Calculated properties

BaSrCaPbSe₄ (P2/m) by MACE-MPA-0 (machine-learned potential) => energy of formation -1.6 eV per atom
MnFe₆Pt₃Ni₄ (P4mm) by r²SCAN => energy of formation -0.2 eV per atom
HfV₂P (Cmcm) by PET-OMat-S (machine-learned potential) => energy of formation -0.8 eV per atom
SrTeF₆ (C2/m) by SevenNet-0 (machine-learned potential) => energy of formation -2.7 eV per atom
RbP₂H₃O₆ (P1̄) by r2SCAN+rVV10 (remark: doubtful: it includes the strain energy of another functional's geometry) => energy of formation -1.9 eV per atom
Hf₃VS₄Se₄ (Pm) by HSE06+D3(BJ) (remark: doubtful: it includes the strain energy of another functional's geometry) => energy of formation -1.5 eV per atom
Cd8S5SeTe2 (Pmm2) by r²SCAN => energy of formation -0.7 eV per atom
Sb₂Ga₂SSe₅ (Cm) by r2SCAN+D3(BJ) => energy of formation -0.4 eV per atom
Au₈Al (I4/mmm) by vdW-DF2 => energy of formation -0.1 eV per atom
TaAg3Pt5 (Imm2) by PBEsol => energy of formation -0.2 eV per atom
RhZn₂Ga (P6₃/mmc) by PBEsol => energy of formation -0.3 eV per atom
La3ScAs4Te4 (Pm) by WC (remark: doubtful: it includes the strain energy of another functional's geometry) => energy of formation -1.3 eV per atom
Y6GeTe3Se2 (C2/m) by PBEsol => energy of formation -1.5 eV per atom
LaCoC2 (Amm2) by PBEsol => energy of formation -0.3 eV per atom
cesium lead iodide dibromide (Cmc2₁) by PET-OMAD-S (machine-learned potential) => energy of formation -1.3 eV per atom
RhPdZnGa (P4mm) by r²SCAN => energy of formation -0.6 eV per atom